Computed values

monoclinic BiSbSeTe₂ (Cm, monoclinic), neutral vacancy on the Sb sublattice (VSb) (site 1 of 2), cell size N_atoms = 30; rev-vdW-DF2 (remark: doubtful); total magnetization of the cell 1.045 μ_B
hexagonal GeSb₂Te₄(101̄1) (R3̄m, rhombohedral), d_slab = 3.7 Å; DFT (PBE); E_surf 0.3 J m-2
trigonal GaAlNAs(112̄0) (P3m1, trigonal), d_slab = 5.4 Å; PBE+D3(BJ); valence band maximum below the vacuum level 5.1 eV
orthorhombic Ga₃PAs₂(010) (Imm2, orthorhombic), d_slab = 18.0 Å; DFT (PBE); E_surf 0.6 J m-2